| compound | space group | method | result |
|---|---|---|---|
| VIn3O6 | Ia-3, cubic | r²SCAN | shear modulus 70 GPa; Young's modulus 185 GPa |
| AlGaCaSe4 | P4/nbm, tetragonal | r2SCAN+rVV10 | bulk modulus 40 GPa |
| GaFe14Mn | Pm-3m, cubic | r²SCAN | formation energy 0.0 eV/atom |
| NbAg24P7Se32 | Cm, monoclinic | r2SCANh | volume 25 Å³/atom |